{"compound": "rhombohedral platinum silicide (PtSi)", "space_group": "R-3m, #166", "method": "r2SCAN meta-GGA", "interband ε2 (3 eV)": 7.2, "interband ε2 (5 eV)": 7.9}